r2SCAN predicts that the neutral V_{Sn} defect in monoclinic Sn2TiWS8 (No. 12) (24-site supercell, all Δμ = 0 relative to the elemental phases) has a defect formation energy of 3.32 eV.

rMS-RPBEl gives the neutral Ti_{Pt} defect (site 1 of 2) in trigonal Pt3TiSe8 (No. 164) (36-site supercell, all Δμ = 0 relative to the elemental phases) (remark: doubtful: it includes the strain energy of another functional's geometry) a defect formation energy of -1.56 eV.

PET-OMat-S (machine-learned potential) gives the neutral V_{S} defect in monoclinic PbMgSSe (No. 10) (32-site supercell, all Δμ = 0 relative to the elemental phases) a defect formation energy of 2.36 eV.

PET-OMAD-S+D3(BJ) (machine-learned potential) predicts that a neutral Se vacancy (site 2 of 4) in Hg3Zn5S4Se4 (Pm) (32-atom cell, from the pure elements) has a defect formation energy of 1.75 eV.

vdW-DF2 gives the neutral V_{In} defect (site 2 of 4) in rhombohedral In3Se2S2 (No. 160) (28-site supercell, all Δμ = 0 relative to the elemental phases) (remark: doubtful: it includes the strain energy of another functional's geometry) a defect formation energy of -0.44 eV.

PBEsol gives the neutral V_{B} defect in monoclinic AlGaBN3 (No. 9) (36-site supercell, all Δμ = 0 relative to the elemental phases) (remark: doubtful: the cell, or its vacuum, may be too small for this result) a defect formation energy of 7.63 eV.

PET-OMat-S (machine-learned potential) gives the neutral V_{Te} defect in tetragonal Cr2SnTe4 (No. 141) (28-site supercell, all Δμ = 0 relative to the elemental phases) a defect formation energy of 1.62 eV.

r2SCAN gives the neutral O_{i} defect in orthorhombic Cu4La3P4 (No. 71) (33-site supercell, all Δμ = 0 relative to the elemental phases) a defect formation energy of -4.14 eV.